DFT results

C20H14O4 (P-1)
functional: r²SCAN+rVV10
average C Bader charge: 0.20 e
average H Bader charge: 0.06 e
average O Bader charge: -1.19 e

CaLaNpO6 (P-31c)
functional: r²SCAN shifted to the HSE06 gap + SOC
calculated excess of the optical onset over the energy gap: 0.06 eV
threshold energy for direct absorption of 10 per micrometer: 4.22 eV
linear absorption coefficient (direct transitions, 589 nm): 0.00 per μm
maximum theoretical PV efficiency for a 0.5-micrometer-thick absorber (direct absorption only): 6.7 %

Li4MnF7 (P-1)
functional: r²SCAN+U shifted to the HSE06 gap
refractive index n at 28° from [010] (λ = 589 nm): 1.43
refractive index at 589 nm at 55° to the c axis: 1.48
refractive index for 589 nm light polarised at an angle of 18° to the a-axis: 1.51

Pu2AsO2 (P-3m1)
functional: r²SCAN
atomic volume: 18.1 A^3/atom

olivine-type Mg2SnS4
functional: r²SCAN shifted to the HSE06 gap
refractive index at 589 nm for light polarized along a: 2.33
RI at 589 nm (along b): 2.33
n (E ∥ c, λ = 589 nm): 2.51

La2Rh3CuGa4 (P-4m2)
functional: r²SCAN
atomic volume: 18.8 A^3/atom

Tl2TeCl6 (Fm-3m)
functional: r²SCAN+rVV10
Vzz at the Tl nucleus: 0.00 ×10²¹ V/m²
Vzz at the Te nucleus: 0.00 ×10²¹ V/m²
Vzz at the Cl nucleus: 14.2 ×10²¹ V/m²
asymmetry parameter of the electric field gradient at Cl: 0.00
magnitude of the Cl quadrupole coupling constant: 28.0 MHz
maximum chlorine nuclear quadrupole resonance (NQR) frequency: 14.0 MHz

monoclinic LiYO2
functional: r²SCAN
average Li Bader charge: 0.89 e
average Y Bader charge: 2.19 e
average O Bader charge: -1.54 e

TiCoPdAl (F-43m)
functional: r²SCAN
ħω_p (intraband, unscreened): 2.42 eV
energy of the lowest-lying plasmon: 15.81 eV
solar-weighted absorptance of an optically thick sample: 48 %
visible transmittance T_vis at a film thickness of 10 nm: 23 %
average interband ε₂ between 800 and 2500 nm: 31

Sr3VSi2O8 (P-3m1)
functional: r²SCAN+U
maximum integrated spin magnetization within an atomic sphere: 2.22 μ_B

NH4NaPO3F·H2O (Pc)
functional: r²SCAN+rVV10
Vzz at the N nucleus: 0.44 ×10²¹ V/m²
asymmetry parameter of the electric field gradient at N: 0.70
magnitude of the N quadrupole coupling constant: 0.218 MHz
maximum nitrogen nuclear quadrupole resonance (NQR) frequency: 0.202 MHz
Vzz at the F nucleus: 16.1 ×10²¹ V/m²
asymmetry parameter of the electric field gradient at F: 0.06

Y3Pd4Ga2 (C2/m)
functional: r²SCAN
Vzz at the Ga nucleus: 8.14 ×10²¹ V/m²
asymmetry parameter of the electric field gradient at Ga: 0.29
magnitude of the Ga quadrupole coupling constant: 33.7 MHz
maximum gallium nuclear quadrupole resonance (NQR) frequency: 17.1 MHz

SmBS3 (Pna2_1)
functional: r²SCAN
a-axis electron effective mass: 2.1 mₑ
me*[010]: 2.4 mₑ
electron mass parallel to the c-axis: 3.2 mₑ

K2CeAcO4 (P2/m)
functional: r²SCAN+U
Vzz at the Ac nucleus: 47.0 ×10²¹ V/m²
asymmetry parameter of the electric field gradient at Ac: 0.31

NiRu3P4 (Pm)
functional: r²SCAN
elastic constant C46: 5.3 GPa

CoAlGe (Pnma)
functional: r²SCAN
Vzz at the Co nucleus: 3.46 ×10²¹ V/m²
asymmetry parameter of the electric field gradient at Co: 0.91
magnitude of the Co quadrupole coupling constant: 35.1 MHz
maximum cobalt nuclear quadrupole resonance (NQR) frequency: 6.85 MHz
Vzz at the Al nucleus: 3.34 ×10²¹ V/m²
asymmetry parameter of the electric field gradient at Al: 0.87